Calculated properties

Calculations on C on O's site next to interstitial Li in monoclinic HfO2 (space group P21/c) (in its lowest form at each charge) with HSE06 (remark: not checked against measurements) yield an acceptor level (0/-) above E_v of 2.82 eV, a linear pressure coefficient of ε(0/-1) − E_VBM of 11 meV/GPa and a pressure coefficient of E_C − ε(0/-1) of -11 meV/GPa.